Computed values

At the LDA on r2SCAN+rVV10 geometries level, a free-standing (101) slab of tetragonal (P42/nmc) ZrO$_2$ with 6 cation layers (indexed on a 3.6 × 3.6 × 5.2 Å cell, bare, doped with 2 Nd for Zr and 1 O vacancy per 45 Å² cell, dopants in the outermost cation layer) (remark: not checked against measurements) shows an E$_{sol}$(Nd), hexagonal Nd$_2$O$_3$ consumed, monoclinic ZrO$_2$ released of -0.942 eV per Nd and a vacuum-level offset of the doped film minus that of the undoped film (dopant-side face relative to the opposite face) of -0.28 eV.
According to r2SCAN+rVV10, a free-standing slab model of the anatase (I41/amd) TiO$_2$ (101) surface containing 6 cation layers (2×1 cell, bare, doped with 2 Nd for Ti and 1 O vacancy per 39 Å² cell, dopants in the middle layers) (remark: not checked against measurements) has a solution energy (taking up hexagonal Nd2O3 and giving off rutile TiO2) of 0.726 eV per Nd and a doping-induced change in vacuum-level offset (absolute value) of 0.48 eV.